DFT results

rock-salt MnS was studied in PBEsol (remark: not the ground state), where its density of states N(E) averaged over approximately EF ± 0.2 eV equals 0.624 states/eV per atom, its mean Fermi speed equals 5.867 10⁵ m/s, its spin polarization near the Fermi level equals -20.49 % and its maximum local spin moment equals 3.676 Bohr magnetons. When it is measured, the ordered moment is 5 μB (α, for Mn, low temperature, neutron diffraction).
RuNbO4 (space group Cmmm) (+1.5% shear strain between [001] and [010]) was studied in PBE, where its density of states N(E) averaged over approximately EF ± 0.2 eV equals 0.562 states/eV per atom, its spin polarization near the Fermi level equals -45.48 %, its maximum local spin moment equals 0.815 Bohr magnetons, its strain energy equals 0.494 meV per atom and its τ equals 0.925 GPa.
ordered Ge₀.₅Sn₂.₅N₄ (space group No. 82) was studied in PET-OMat-S (machine-learned potential), where its minimum optical phonon frequency ω_min at the Γ point (imaginary modes negative) equals 79.22 cm-1.
ordered AlAs₀.₂₅P₀.₇₅ (space group No. 215) was studied in SevenNet-0 (machine-learned potential), where its heat of formation equals -0.61 eV per atom.
Within LDA, Cu2InAlO4 (space group P2/m) is found to have a calculated energy gap of 1.05 eV.
Cr1 Mo1 N2 (space group No. 166) was studied in r²SCAN (remark: not the ground state), where its net magnetic moment μ equals 0.70 μ_B/atom.
LaLuAl2O6 (space group I-42m) (-2% biaxial strain in the (001) plane) was studied in SevenNet-l3i5 (machine-learned potential), where its V/N equals 10.3 Å3/atom.
Within PBE, Co1 Ru1 (space group No. 164) is found to have a mass per unit volume of 10.64 g/cc, a nearest-neighbor distance averaged over all atoms of 2.512 Å, a cell parameter a of 2.655 Å, a lattice parameter c of 8.175 Å and a mean Co-site bond distance (CN = 12) of 2.583 Å.
Al2PAs (space group R3m) was studied in PBEsol, where its electron effective mass equals 0.31 m0.
Within PBE+D3(BJ), Ni1 P1 S3 (space group No. 12) (+3% [100] uniaxial strain) (remark: not the ground state) is found to have a V/N of 18.0 Å3/atom.
Cd1 S1 Se4 (space group No. 31) was studied in rev-vdW-DF2, where its V/N equals 31.7 Å3/atom.
Within LDA, ZrSi3C4 (space group P3m1) is found to have a heat of formation of -0.09 eV per atom.
As1 Nb2 P3 Ta2 (space group No. 25) (-2.4% [100] uniaxial strain) was studied in r²SCAN, where its V/N equals 16.1 Å3/atom.
Co4 Nb1 Ti1 (space group No. 216) (ε_biax = +1.5% in the (001) plane) was studied in SevenNet-l3i5 (machine-learned potential), where its strain energy equals 3.868 meV per atom and its mean in-plane normal stress in the tension-positive convention equals 3.288 GPa.
Hg2ZnSTe2 (space group P3m1) was studied in MACE-MPA-0+D3(BJ) (machine-learned potential), where its c44 equals 8.97 GPa, its Poisson's ratio (Voigt–Reuss–Hill average) equals 0.404, its longitudinal sound velocity vl (polycrystalline) equals 2.750 km s⁻¹, its transverse elastic wave velocity in the polycrystal equals 1.102 km s⁻¹ and its θD from elastic constants equals 119.7 K.
Within PBEsol, Ce1 Ru2 Si2 (space group No. 139) is found to have a net magnetic moment μ of 0.06 μ_B/atom.
Within PBE, CaFe6Bi2 (space group P3m1) is found to have a heat of formation of 0.27 eV per atom.
Br3 Cl3 Cs2 In2 (space group No. 42) was studied in PBEsol, where its V/N equals 34.5 Å3/atom.
Within PBE, C2 Mn5 (space group No. 15) is found to have a density of states N(E) averaged over approximately EF ± 0.4 eV of 1.141 states/eV per atom.
rutile SnO₂ (-1.5% [100] uniaxial strain) was studied in PW91, where its minimum optical phonon frequency ω_min at the Γ point (imaginary modes negative) equals 109.1 cm-1.
Within HSE06@PBE, wurtzite CdS (space group P63mc) (+6.75% shear strain between [0001] and [1-100]) is found to have a calculated energy gap of 2.01 eV. Measurements on unstrained CdS (wurtzite, P63mc) find a band gap of 2.42 eV (at Γ).
Within LDA, Zn2NiO3 (space group P-3m1) (-3% biaxial strain in the (0001) plane, other dimensions held) is found to have a maximum local spin moment of 1.471 Bohr magnetons.
Within PBE+D3(BJ), ordered In₀.₅Ga₀.₅Se (space group No. 160) is found to have a heat of formation of -0.49 eV per atom.
Within PBEsol, Mg1 Pb1 S1 Se1 (space group No. 156) is found to have a heat of formation of -0.76 eV per atom.